DFT results

| crystal | system | method | remark | result |
|---|---|---|---|---|
| gas-phase reaction Hf2Br8 → 2 HfBr4 | - | rev-vdW-DF2//PBE0-D3(BJ) | not checked against measurements | dissociation enthalpy at 298 K 11.3 kJ/mol |
| the gas-phase reaction [Ga(tBu)3]2 → 2 Ga(tBu)3 | - | r²SCAN-D4//PBE0-D3(BJ) | the dimer is a loose pair | dissociation enthalpy at 298 K 36.3 kJ/mol |
| gas-phase reaction [SrBr2]2 → 2 SrBr2 | - | CCSD(T)//PBE0-D3(BJ) | not checked against measurements | dissociation enthalpy at 298 K 237.0 kJ/mol |
| gas-phase reaction [Au(triaz)]2 → 2 Au(triaz) | triaz: 1,3-diisopropyltriazenido | PBE0-D3(BJ) | not checked against measurements | dissociation enthalpy at 298 K 435.1 kJ/mol; reaction entropy at 298 K and 1 bar 237 J/(mol K) |
| gas-phase reaction [W(NMe2)5]2 → 2 W(NMe2)5 | - | r²SCAN-D4//PBE0-D3(BJ) | not checked against measurements; a ground state's spin is unsure; the dimer is a loose pair | dissociation enthalpy at 298 K 30.0 kJ/mol |
| gas-phase reaction [Mg(nPr)2]2 → 2 Mg(nPr)2 | - | ωB97M(2)//PBE0-D3(BJ) | not checked against measurements | dissociation enthalpy at 298 K 110.5 kJ/mol |
| gas-phase reaction [GaH2(OH)]2 → 2 GaH2(OH) | - | ωB97M-V//PBE0-D3(BJ) | not checked against measurements | dissociation enthalpy at 298 K 177.4 kJ/mol; Gibbs energy of reaction at 298 K and 1 bar 123 kJ/mol; Gibbs energy of reaction at 500 K and 1 bar 86 kJ/mol; Gibbs energy of reaction at 700 K and 1 bar 50 kJ/mol |
| gas-phase reaction W2Cl10 → 2 WCl5 | - | optB88-vdW//PBE0-D3(BJ) | not checked against measurements; spin-orbit coupling is treated only roughly; a ground state's spin is unsure | dissociation enthalpy at 298 K 65.7 kJ/mol |